First-principles data

| formula | space group | case | method | result |
|---|---|---|---|---|
| Y$_{5}$In | P4/mmm, no. 123 | - | SevenNet-0 (machine-learned potential) | lowest optical phonon at the zone centre (negative if imaginary) 29.98 cm⁻¹ |
| MgInAlTe$_{4}$ | I$\bar{4}$, no. 82 | +1% [100] uniaxial strain | r2SCAN meta-GGA | lowest optical phonon at the zone centre (negative if imaginary) 56.10 cm⁻¹; mean electronic relative permittivity 6.891; long-wavelength refractive index (mean over directions) 2.625 |
| ordered Mg$_{0.5}$Cd$_{0.5}$O | R3m, no. 160 | at 8 GPa | DFT-LDA | lowest optical phonon at the zone centre (negative if imaginary) 63.42 cm⁻¹ |
| 1T-vanadium diselenide | P$\bar{3}$m1, no. 164 | +1% [0001] uniaxial strain | r2SCAN+D3(BJ) | lowest optical phonon at the zone centre (negative if imaginary) 124.4 cm⁻¹ |
| Y$_{3}$PdZn$_{2}$ | P$\bar{3}$m1, no. 164 | - | HSE06 hybrid DFT | lowest optical phonon at the zone centre (negative if imaginary) 55.47 cm⁻¹ |
| AgHg$_{2}$AlTe$_{4}$ | I$\bar{4}$2m, no. 121 | at 1.5 GPa | HSE06 hybrid DFT | lowest optical phonon at the zone centre (negative if imaginary) 24.30 cm⁻¹ |
| Rb$_{2}$SeBr$_{4}$ | I4/mmm, no. 139 | (110) plane strained biaxially by +2%, remaining dimensions unchanged | SG4 | lowest optical phonon at the zone centre (negative if imaginary) 29.05 cm⁻¹; mean electronic relative permittivity 3.137; long-wavelength refractive index (mean over directions) 1.771 |
| WNi$_{2}$Al | P4/mmm, no. 123 | - | MACE-MPA-0 (machine-learned potential) | lowest optical phonon at the zone centre (negative if imaginary) 112.1 cm⁻¹ |
| LaAgMgIn$_{4}$ | P4/mmm, no. 123 | - | r2SCAN meta-GGA | lowest optical phonon at the zone centre (negative if imaginary) 57.20 cm⁻¹ |
| ordered In$_{0.25}$Al$_{0.75}$Se | P6$_{3}$mc, no. 186 | - | HSE06+D3(BJ) | lowest optical phonon at the zone centre (negative if imaginary) 14.75 cm⁻¹ |
| LaZnPO | R-3m | -4.5% uniaxial strain along [11-20] | HSE03 | lowest optical phonon at the zone centre (negative if imaginary) 77.62 cm⁻¹ |
| GaGeP | P3m1, no. 156 | under +3% shear between [0001] and [11$\bar{2}$0] | r2SCAN meta-GGA | lowest optical phonon at the zone centre (negative if imaginary) 65.84 cm⁻¹ |